DFT results

Q: What does r²SCAN+rVV10 give for the band of the umbrella of SiH3 bonded to Si (mixed with the umbrella of SiH3 bonded to Ge; one mode per cell) at the reacting site after the step Si2H6(g) → SiH3* + SiH3* (at the two atoms of one dimer (bare Si and bare Ge)) on otherwise H-terminated Si(001)-2×1 (in-plane cell area of 2.4 nm²) (remark: the product may have lower forms)?
A: The band position (harmonic approximation) is 868 cm-1 and the vibrational wavenumber in the harmonic approximation with hydrogen exchanged for deuterium is 644 cm-1.

Q: What does PBEsol give for the band of the Hf-O stretch of OH bonded to Hf (mixed with the bend of OH bonded to Hf; the 2nd highest in wavenumber of 3 such; one mode per cell) at the reacting site before the step Hf-O-H* + ZrCl4 → Hf-O-ZrCl3* + HCl (earlier: HfCl4 binds at O-H and loses Cl as HCl, then H2O replaces the grafted group's Cl with OH, releasing HCl (three times)) on hydroxylated α-cristobalite SiO₂(101) (single silanols, 4.9 OH/nm²) (in-plane cell area of 1.6 nm²) (remark: such values missed their lab check in r2SCAN+rVV10; less sure, as it couples to atoms that were held)?
A: The band position (harmonic approximation) is 618 cm-1.